| Compound | Space group | System | Functional | Result |
|---|---|---|---|---|
| MgGe2 | P4_2/mnm | - | DFT-LDA | near-Fermi-level density of states (DOS, window half-width ≈ 0.2 eV) 0.552 states/eV per atom |
| FeCoPt2Ni2 | P-6m2 | - | MS-PBEl | near-Fermi-level density of states (DOS, window half-width ≈ 0.2 eV) 0.725 states/eV per atom; spin polarization near the Fermi level -59.01 %; highest spin moment of any atom 3.111 μB |
| TaFeCo4 | F-43m | cell parameters taken from HfFeCo4 | HISS | near-Fermi-level density of states (DOS, window half-width ≈ 0.2 eV) 0.268 states/eV per atom; spin polarization near the Fermi level 9.33 %; highest spin moment of any atom 3.390 μB |
| Ti2Rh2Co2ZnAl | P-4m2 | - | GGA-PBEsol | near-Fermi-level density of states (DOS, window half-width ≈ 0.2 eV) 0.605 states/eV per atom; GH 64.80 GPa; Young's modulus (Voigt–Reuss–Hill average) 176.1 GPa; elastic stiffness coefficient c11 326.1 GPa; elastic stiffness coefficient c12 107.5 GPa; elastic stiffness coefficient c13 188.7 GPa |
| Mo3PtB4 | Pmmm | +1.5% uniaxial strain parallel to [100] | optB88-vdW | near-Fermi-level density of states (DOS, window half-width ≈ 0.2 eV) 0.492 states/eV per atom |
| TiMnIrPd | P42/mmc | - | MS1 | near-Fermi-level density of states (DOS, window half-width ≈ 0.2 eV) 0.490 states/eV per atom; spin polarization near the Fermi level -59.31 %; highest spin moment of any atom 3.780 μB |
| D0a NbPt3 | - | (100)-plane biaxial strain: +1% | DFT-LDA | near-Fermi-level density of states (DOS, window half-width ≈ 0.2 eV) 0.607 states/eV per atom |
| ZrTaSTe3 | P3m1 | - | r²SCAN | near-Fermi-level density of states (DOS, window half-width ≈ 0.2 eV) 0.610 states/eV per atom |